HSE06 predicts that KCuMgSnS<sub>4</sub> (P3<sub>1</sub>) has a net magnetic moment μ of 0.00 μB per atom.